Simulation summary

Formula, Symmetry, System, Theory, Result
FeV₃, Fm3̄m, constrained to the V₃Mo lattice, GGA-PBEsol, "⟨dNN⟩ 2.596 angstrom; ⟨dNN⟩ (Fe site, 8-fold coordination) 2.596 angstrom"
MoSnS4, Cmmm, at 2 GPa, r²SCAN, longest S–neighbour distance in the first coordination sphere 2.884 angstrom; change in cell volume -2.066 %
Si₂TiW, Pmm2, -, GGA-PBEsol, electronic DOS in a window of about ±0.2 eV centered on the Fermi energy 0.402 states/eV per atom; average band velocity magnitude at EF 5.959 10⁵ m/s
FeCoPdMn, Pmmm, -, GGA-PBEsol, cell volume per atom 12.7 Å3/atom
GeSiO4, Cmmm, -, GGA-PBE, lattice constant a 6.126 angstrom; cell parameter along the b axis 6.202 angstrom; unit-cell parameter c 2.801 angstrom; crystallographic density Dx 5.141 g cm⁻³; ⟨dNN⟩ 1.823 angstrom; shortest center-to-vertex distance in the Si coordination polyhedron 1.809 angstrom
B1 yttrium monosulfide, -, constrained to the ErS lattice, GGA-PBE, electronic DOS in a window of about ±0.2 eV centered on the Fermi energy 0.473 states/eV per atom; average band velocity magnitude at EF 8.428 10⁵ m/s
HfTi3O8, P2, -, GGA-PBEsol, theoretical minimum direct band gap 2.774 eV
Hg3SeTe2, I-4m2, on the lattice of Cd3SeTe2, HSE, theoretical Eg 0.00 eV
ReSSe₃W, P3m1, -, LDA (VWN), electronic DOS in a window of about ±0.2 eV centered on the Fermi energy 0.461 states/eV per atom
SrGa₂Se₄ (strontium selenogallate), Cccm, "biaxial ε∥ = +2.4%, (010) plane", DFT-LDA, CBM effective mass 0.36 m_e
EuMn4Al8, I4/mmm, -, PBE+U, formation energy per atom -0.25 eV atom⁻¹
Al₃As₂Sb, Imm2, -, GW (G₀W₀@PBEsol), theoretical minimum direct band gap 1.657 eV